Computed values

## cobalt difluoride (P42/mnm, #136), Al_Co, -1.6% (001) epitaxial strain, dopant fraction 1/8
r²SCAN results
remark: doubtful: it includes the strain energy of another functional's geometry
substitution energy: -4.0 eV

## CaZnO2 (P3m1, #156), Cu_Ca (site 1 of 3), 1 out of 12
GGA-PBEsol results
substitution energy: 5.2 eV

## TaNb2N3 (P-6m2), V substituting for Ta, 1 in 4
PET-OMat-S (machine-learned potential) results
substitution energy: 0.2 eV

## Ga3Al3P2As4 (P3m1, #156), In_Ga (site 1 of 3), 1 out of 9
GGA-PBE results
remark: doubtful: it includes the strain energy of another functional's geometry
substitution energy: 0.5 eV

## CuCr2Se4 (I41/amd), Ti substituting for Cr, 1 in 8
DFT-LDA results
substitution energy: -2.0 eV

## Cu2GaAlO4 (P-3m1), Si substituting for Ga, 1 in 4
MACE-MPA-0+D3(BJ) (machine-learned potential) results
substitution energy: -1.6 eV

## InGa5N6 (P3m1, #156), Hg_Ga (site 1 of 5), 1 out of 15
r²SCAN results
substitution energy: 4.9 eV

## SiGe (P-6m2, #187), N_Ge, +0.8% (0001) epitaxial strain, dopant fraction 1/18
r²SCAN results
substitution energy: 1.9 eV